We ran r²SCAN on Sc4P3S (Cmmm) and found that its calculated density is 3.42 g/cm3, its energy above the convex hull of competing phases is 2 meV/atom, its atomization energy per atom is 5.50 eV atom⁻¹ and its DOS at EF is 0.21 per eV per atom. When zinc-blende silicon carbide(110) surface is calculated with r²SCAN, the surface energy is 3.2 J/m2. When SiC (phase not stated) is measured, the mean surface energy is 2.8 J/m² (ceramic). We ran r2SCAN+U on SrMnO2Br (Cmcm) and found that its thermal-conductivity-weighted median phonon mean free path Λ50 at room temperature (Boltzmann transport, r2SCAN with Hubbard U) is 11.7 nm and its relative weight of four-phonon processes in the scattering of heat-conducting phonons at room temperature (r2SCAN+U Boltzmann transport) is 14.0 %. When RbGeIO6 (P312) is calculated with HSE06, the net magnetization is 0.0 μ_B/atom. We ran r²SCAN on Y2Se (Cmcm) and found that its compression modulus is 62 GPa. We ran r²SCAN on SrZnB2O5 (C2) and found that its net magnetization is 0.0 μ_B/atom. When Rb2Se3 (Cmc2_1) is calculated with optB86b-vdW, the calculated density is 4.15 g/cm3 and the energy above the convex hull of competing phases is -42 meV/atom. When KEr4Ge4 (Pnma) is calculated with r²SCAN, the calculated density is 7.74 g/cm3, the energy above the convex hull of competing phases is 178 meV/atom and the DOS at EF is 0.45 per eV per atom. When MgCd2Se3 (Imm2) is calculated with HSE06, the computed band-gap energy is 2.2 eV. We ran Boltzmann equation in r2SCAN on Cu2GaAlTe2S2 (C2) and found that its wave-like tunneling fraction of the lattice thermal conductivity at room temperature from the Boltzmann transport equation with r2SCAN is 1.99 %, its lattice thermal conductivity anisotropy ratio κ_max/κ_min at room temperature (BTE, r2SCAN) is 1.09, its lattice thermal conductivity along the least conductive direction at room temperature (BTE, r2SCAN) is 4.90 W/(m K), its ⟨Γ/ω⟩ (phonon BTE, r2SCAN, 300 K) is 3.53 % and its lattice thermal conductivity (κxx + κyy + κzz)/3 at room temperature (r2SCAN, BTE) is 5.07 W/(m K). When Cu2CdSnTe3S (Cm) is calculated with Boltzmann equation in r2SCAN+rVV10, the wave-like tunneling fraction of the lattice thermal conductivity at room temperature from the Boltzmann transport equation with r2SCAN is 1.82 %, the maximum-to-minimum directional phonon thermal conductivity ratio at room temperature from vdW-corrected r²SCAN is 1.34, the lowest directional κL at room temperature (r2SCAN+vdW) is 3.30 W/(m K), the r2SCAN+vdW average phonon linewidth-to-frequency ratio at room temperature is 2.1 % and the lattice thermal conductivity (κxx + κyy + κzz)/3 at room temperature (r2SCAN, BTE) is 3.93 W/(m K). We ran HSE06 on Nd3GaO6 (Cmc2_1) (remark: 4f moments left out) and found that its net magnetization is 0.0 μ_B/atom. When Li2BaPt (R3m) is calculated with r²SCAN, the transport spin polarisation Pt (negative for minority spin) is 0.00 %, the ħω_p (minimum over directions) is 2.03 eV, the largest principal plasma frequency is 2.07 eV, the resistivity × mean free path (ρλ) is 47.7 10⁻¹⁶ Ω m², the ρλ along the best axis is 45.7 10⁻¹⁶ Ω m² and the resistivity × electron MFP, worst axis is 52.2 10⁻¹⁶ Ω m². When Hf2FeAl3 (R-3m) is calculated with r²SCAN, the modulus of rigidity is 99 GPa and the E is 237 GPa. We ran r²SCAN on Ti2Ge3Si (Amm2) and found that its modulus of rigidity is 88 GPa and its E is 211 GPa. When NiIr2 (Immm) is calculated with Ziman's formula (on r2SCAN's electron-phonon coupling, with PBEsol's spin-orbit correction), the relative increase in electron-phonon resistivity with temperature at room temperature in r²SCAN (spin-orbit correction included, if any) is 0.364 % per K. We ran HSE06 on corundum-type Mg4Ta2O9 (P-3c1) and found that its ε(0) is 12. Experimentally, it has a static permittivity of 14 (ceramic, at microwave frequency, sintered at 1200 C). When Sr2GaTaO6 (I4/m) is calculated with the Wannier-Mott model (on r2SCAN's masses and permittivity), the exciton binding energy in the hydrogenic Wannier model is 0.612 eV and the exciton Bohr radius (Wannier-Mott model) is 2.8 Å. We ran Kwant, on bands from HSE06 with spin-orbit coupling on AcN (P63mc) (donors: 5, acceptors: 5, bias: 0.97) (remark: or more, for an indirect gap, without phonons) and found that its zero-bias tunneling resistance is 5 log₁₀ of Ω cm². We ran MPB, on r2SCAN with the gap of HSE06 on indium monoselenide (R3m) (gap: HSE06, wavelength: 2000, height: 310) and found that its minimum waveguide pitch (two guides, λ = 2000 nm) is 1743 nm. When LiSr3Tl (Cmcm) is calculated with PBEsol, the ΔEf is -0.2 eV atom⁻¹. We ran r²SCAN on TbPdSb2 (P4/nmm) and found that its volume is 24 Å^3/atom. When orthorhombic CaNbO3 is calculated with PBEsol, the volume is 12 Å^3/atom. When Hg4Te3S (P-4m2) is calculated with r2SCAN+rVV10, the net magnetization is 0.0 μ_B/atom.